Simulation summary

DFT (PBE) gives InScY2N4 [R-3m] (+3% biaxial strain in the (10-10) plane, other dimensions held) a directionally averaged hole effective mass (harmonic mean) of 0.448 m_0, an energy relative to the unstrained structure of 27.88 meV/atom and a ⟨σ∥⟩ (tension positive) of 10.48 GPa.
optB88-vdW gives Ti2S3Se [P3m1] a V/N of 20.5 Å³ per atom.
HSEsol predicts that a nanosheet of SnHf2S6 has an ionization potential of 7.16 eV.
PBEsol+U gives Cr2CaBaO6 [P4/mmm] (no spin) (remark: doubtful: it includes the strain energy of another functional's geometry) an energy relative to the FM-initialized state of 989.6 meV per Cr atom.
PBEsol0 predicts that spinel Ni2GeO4 (-0.75% biaxial strain in the (001) plane) has a theoretical band gap of 4.39 eV.
DFT (PBEsol) predicts that Ga4Al3As7 [Cm] (Cm order with 43% unlike pairs) (remark: doubtful: it includes the strain energy of another functional's geometry) has a heat of formation of -0.36 eV atom⁻¹.
MACE-MPA-0 (machine-learned potential) gives Ru3TiO8 [C2/m] (-3% uniaxial strain along [001]) an energy relative to the unstrained structure of 2.878 meV/atom and a stress along the uniaxial loading direction (positive for tension) of -2.711 GPa.
DFT (PBE) predicts that a sheet of Sn2Se3S has an ionization potential of 6.15 eV.
MACE-MPA-0 (machine-learned potential) predicts that AlGaInAs3 [Imm2] has a heat of formation of -0.34 eV atom⁻¹.
DFT-LDA predicts that ScGe2SbS5 [P3m1] has a heat of formation of -0.81 eV atom⁻¹.
MACE-MPA-0 (machine-learned potential) predicts that Ni2MnCo2Al5 [P4/mmm] has an elastic stiffness constant C44 of 125.4 GPa, a Voigt-Reuss-Hill Poisson ratio ν_VRH of 0.274, a longitudinal sound velocity vl (polycrystalline) of 6.694 km s⁻¹, a transverse acoustic velocity vT in polycrystalline form of 3.737 km s⁻¹ and a Debye temperature from elastic wave velocities of 540.4 K.
GFN1-xTB (tight binding) gives cubic AlP (remark: without LO-TO splitting) an ω_max(Γ) of 370 cm-1. When it is measured, the zone-centre TO phonon is 440.3 cm⁻¹.